Calculated properties

ωB97M-V//ωB97X-D3(BJ) gives gaseous Cu(OAc)2 (name: bis(acetato)copper) a Cu 3d character of the excess-electron orbital in the rearranged anion of 63 %, an O 2p character of the excess-electron orbital in the rearranged anion of 18 %, a Cu 4s character of the excess-electron orbital in the rearranged anion of 16 % and an RMS radius of the excess-electron orbital in the rearranged anion of 1.4 Å.